| Crystal | Symmetry | Case | Functional | Remark | ΔEf [eV/atom] |
|---|---|---|---|---|---|
| magnesium lanthanum bismuth oxide Mg2LaBiO6 | No. 146 | R3 ordered phase, 62% dissimilar pairs | MACE-MPA-0 (machine-learned potential) | - | -2.4 |
| strontium platinum boride SrPt3B | No. 99 | - | TM | - | -0.5 |
| CdSbP | No. 5 | - | DFT-LDA | - | 0.0 |
| Zn2Cd3Se3Te2 | R3m | - | GGA-PBEsol | - | -0.5 |
| ScTiCu intermetallic | No. 65 | - | GGA-PBEsol | - | 0.0 |
| Ga2AlNAs2 | No. 164 | - | WC | - | 0.1 |
| Zr4GeSSe9 | No. 8 | - | rev-vdW-DF2 | - | -1.1 |
| K2AgAuCl5F | Fmm2 | - | PBEsol+D3 | - | -1.3 |
| lead bismuth telluride PbBiTe3 | No. 162 | - | MACE-MPA-0+D3(BJ) (machine-learned potential) | doubtful: it relaxed to a cell whose proportions differ from the given one's by over 8% | -0.1 |
| TaW3Se8 | Pmm2 | - | r2SCAN+D3(BJ) | - | -0.7 |
| CoAg7 intermetallic | No. 225 | - | r²SCAN | not the ground state | 0.1 |
| InAl3As3Bi | No. 38 | - | GGA-PBEsol | - | -0.2 |
| Fe3Co3Pt2Ni2 intermetallic | No. 6 | - | mBEEF | doubtful: it includes the strain energy of another functional's geometry | -0.2 |
| Ba3Al2Se6 | I4/mmm | - | HSE | doubtful: it includes the strain energy of another functional's geometry | -1.7 |
| Hf5In2N3 | R-3m | - | vdW-DF2 | - | -1.0 |
| Pt2GeSn | No. 43 | - | PET-OMat-S (machine-learned potential) | - | -0.5 |
| Zr6ZnBi2 intermetallic | No. 189 | - | DFT-LDA | doubtful: it includes the strain energy of another functional's geometry | -0.4 |
| hafnium titanium silicide HfTi2Si3 | No. 15 | - | SCAN | doubtful: it includes the strain energy of another functional's geometry | -0.8 |
| cadmium beryllium oxide Cd2Be3O5 | No. 119 | - | r²SCAN | - | -2.1 |
| Hg4S2SeTe | I-42m | - | MS0 | - | -0.2 |
| CrPS3 | C2/m | - | r²SCAN | doubtful: it includes the strain energy of another functional's geometry | -0.5 |
| Li2RaGeSe4 | No. 121 | - | PET-MAD-S 1.6 (machine-learned potential) | - | -1.3 |
| FeCo6Ga3 intermetallic | No. 11 | - | MACE-MPA-0 (machine-learned potential) | - | -0.2 |
| zirconium zinc tin carbide Zr4ZnSnC2 | No. 187 | - | r²SCAN | - | -0.8 |
| technetium palladium oxide TcPdO4 | No. 14 | - | GGA-PBEsol | doubtful: a missing or small moment may come from starting with too little spin, or none | -1.1 |
| In2Al3AsP4 | No. 160 | - | GGA-PBEsol | - | -0.4 |
| Ba2AgMg4Al3 intermetallic | No. 115 | - | DFT-LDA | - | -0.1 |
| magnesium tantalum selenide Mg2TaSe3 | No. 164 | - | r2SCAN-L | - | -0.8 |
| calcium lead molybdenum oxide CaPbMo2O8 | No. 82 | - | revTPSS | doubtful: it includes the strain energy of another functional's geometry | -2.1 |
| Ir21B6Sn2 | No. 225 | - | GGA-PBEsol | - | -0.1 |
| Mo4GeC2P | No. 187 | - | rVV10 | - | -0.1 |
| Zn2TeSe | No. 115 | - | HSE | - | -0.7 |